DFT results

According to r²SCAN+rVV10, S1 Te1 Y1 [Cmcm] has a density of 4.74 g/cm³, an energy above the convex hull of competing phases of 102 meV/atom, a cohesive energy (E_coh) of 5.03 eV/atom and a density of states at the Fermi level of 0.16 per eV per atom.

At the r²SCAN level, Y2Re3Ru [P63/mmc] shows a density of 12.64 g/cm³, an energy above the convex hull of competing phases of 3 meV/atom, a cohesive energy (E_coh) of 6.45 eV/atom and a density of states at the Fermi level of 1.03 per eV per atom.

According to r²SCAN+rVV10, 1T-silicon ditelluride has a density of 5.62 g/cm³, an energy above the convex hull of competing phases of 121 meV/atom, a cohesive energy (E_coh) of 3.24 eV/atom and a density of states at the Fermi level of 0.49 per eV per atom. Experiment gives SiTe2 (phase not stated) a density of 4.39 g/cm³.

According to r²SCAN+rVV10, Au1 P1 Si1 [R3m] has a density of 7.07 g/cm³, an energy above the convex hull of competing phases of -97 meV/atom and a cohesive energy (E_coh) of 4.26 eV/atom.

At the r²SCAN level, C1 P2 Sc4 [Pbam] shows a density of 3.36 g/cm³, an energy above the convex hull of competing phases of 13 meV/atom, a cohesive energy (E_coh) of 5.58 eV/atom and a density of states at the Fermi level of 0.58 per eV per atom.

According to r²SCAN, Fe4 Y1 Zr1 [F4̄3m] has a density of 7.09 g/cm³, an energy above the convex hull of competing phases of 34 meV/atom, a cohesive energy (E_coh) of 4.82 eV/atom and a density of states at the Fermi level of 0.31 per eV per atom.

According to r²SCAN, Ga1 Lu1 O4 Zn1 [R3m] has a density of 7.42 g/cm³, an energy above the convex hull of competing phases of 40 meV/atom and a cohesive energy (E_coh) of 5.44 eV/atom.

According to r²SCAN, C1 Cr1 V1 [P2₁2₁2] has a density of 6.21 g/cm³, an energy above the convex hull of competing phases of 128 meV/atom, a cohesive energy (E_coh) of 5.53 eV/atom and a density of states at the Fermi level of 0.59 per eV per atom.

According to r²SCAN, Nb2Zn3Al [P63/mmc] has a density of 7.58 g/cm³, an energy above the convex hull of competing phases of -8 meV/atom, a cohesive energy (E_coh) of 3.80 eV/atom and a density of states at the Fermi level of 0.40 per eV per atom.

According to r²SCAN, gallium nitride (GaN) has a density of 6.11 g/cm³, an energy above the convex hull of competing phases of -646 meV/atom and a cohesive energy (E_coh) of 4.47 eV/atom. Experimentally, it has a density of 6.087 g/cm³ and a cohesive energy of 204.8 kcal/mol.

At the r²SCAN+rVV10 level, NiIr3 [I4/mmm] shows a density of 19.83 g/cm³, an energy above the convex hull of competing phases of 22 meV/atom, a cohesive energy (E_coh) of 6.91 eV/atom and a density of states at the Fermi level of 0.99 per eV per atom.

At the r²SCAN+rVV10 level, Mg2PtO4 [P4322] shows a density of 6.67 g/cm³, an energy above the convex hull of competing phases of -20 meV/atom and a cohesive energy (E_coh) of 5.06 eV/atom.

At the r²SCAN level, Nb1 Ni6 W1 [P4/mmm] shows a density of 11.06 g/cm³, an energy above the convex hull of competing phases of 19 meV/atom, a cohesive energy (E_coh) of 5.43 eV/atom and a density of states at the Fermi level of 0.48 per eV per atom.

At the r²SCAN level, Ca2 In3 Sn3 [Pmmm] shows a density of 6.18 g/cm³, an energy above the convex hull of competing phases of 41 meV/atom, a cohesive energy (E_coh) of 3.03 eV/atom and a density of states at the Fermi level of 0.48 per eV per atom.

According to r²SCAN+U, Co2 O6 Sr3 [C2/c] has a density of 5.69 g/cm³ and an energy above the convex hull of competing phases of -8 meV/atom.

At the r²SCAN level, TiSi2O6 [P42/mnm] shows a density of 4.27 g/cm³, an energy above the convex hull of competing phases of 170 meV/atom and a cohesive energy (E_coh) of 6.40 eV/atom.

At the r²SCAN level, HoRuGa3 [Pm-3m] shows a density of 9.21 g/cm³, an energy above the convex hull of competing phases of -3 meV/atom and a density of states at the Fermi level of 0.32 per eV per atom.

According to r²SCAN, CaSb3O7 [Pc] (no spin) has a density of 5.27 g/cm³ and a cohesive energy (E_coh) of 4.44 eV/atom.

According to r²SCAN+rVV10, Ca3 In4 Sn1 [I4/mcm] has a density of 5.25 g/cm³, a cohesive energy (E_coh) of 3.05 eV/atom and a density of states at the Fermi level of 0.555 per eV per atom.

According to optB86b-vdW, Bi3 In1 S6 [P2₁/m] has a density of 6.37 g/cm³ and an energy above the convex hull of competing phases of 38 meV/atom.

At the r²SCAN+rVV10 level, As1 Pd1 Sb1 [Pmn2₁] shows a density of 7.97 g/cm³, an energy above the convex hull of competing phases of 31 meV/atom, a cohesive energy (E_coh) of 3.76 eV/atom and a density of states at the Fermi level of 0.39 per eV per atom.

According to r²SCAN+rVV10, Ag1 Cu1 Hg1 S4 Si1 [I4̄] has a density of 5.37 g/cm³ and an energy above the convex hull of competing phases of -3 meV/atom.

According to r²SCAN, weberite-type Ba₂U₂O₇ has a density of 7.52 g/cm³, an energy above the convex hull of competing phases of -85 meV/atom and a cohesive energy (E_coh) of 6.72 eV/atom.

According to r²SCAN, Al4 Fe1 Mn2 [C2/m] has a density of 4.73 g/cm³, an energy above the convex hull of competing phases of 34 meV/atom, a cohesive energy (E_coh) of 3.90 eV/atom and a density of states at the Fermi level of 0.45 per eV per atom.

According to r²SCAN, Fe7Ni3 [C2/m] has a density of 8.17 g/cm³, an energy above the convex hull of competing phases of 39 meV/atom, a cohesive energy (E_coh) of 4.70 eV/atom and a density of states at the Fermi level of 0.68 per eV per atom.

At the r²SCAN+rVV10 level, Cu1 In2 P1 Se2 [I4̄m2] shows a density of 5.41 g/cm³, an energy above the convex hull of competing phases of 12 meV/atom and a cohesive energy (E_coh) of 3.53 eV/atom.

At the r²SCAN+rVV10 level, Ba4 H10 Li3 [I4/mmm] shows a density of 4.02 g/cm³, an energy above the convex hull of competing phases of 34 meV/atom, a cohesive energy (E_coh) of 2.78 eV/atom and a density of states at the Fermi level of 0.18 per eV per atom.

According to r²SCAN, B2 Fe1 Mn1 [Amm2] has a density of 6.62 g/cm³, an energy above the convex hull of competing phases of -13 meV/atom, a cohesive energy (E_coh) of 5.46 eV/atom and a density of states at the Fermi level of 0.35 per eV per atom.

At the r²SCAN+rVV10 level, Hf6ON [R-3] shows a density of 13.38 g/cm³, an energy above the convex hull of competing phases of 0 meV/atom, a cohesive energy (E_coh) of 7.27 eV/atom and a density of states at the Fermi level of 0.36 per eV per atom.

At the r²SCAN+rVV10 level, As4 Ge2 Mg1 Zn1 [I4̄] shows a density of 4.75 g/cm³, an energy above the convex hull of competing phases of 19 meV/atom and a cohesive energy (E_coh) of 3.25 eV/atom.

At the r²SCAN level, Pd1 Zn2 [Cmm2] shows a density of 9.39 g/cm³, an energy above the convex hull of competing phases of 4 meV/atom, a cohesive energy (E_coh) of 2.79 eV/atom and a density of states at the Fermi level of 0.17 per eV per atom.

According to r²SCAN, Ca6 Ir1 Sr2 [Fm3̄m] has a density of 2.70 g/cm³, an energy above the convex hull of competing phases of 17 meV/atom, a cohesive energy (E_coh) of 2.72 eV/atom and a density of states at the Fermi level of 0.82 per eV per atom.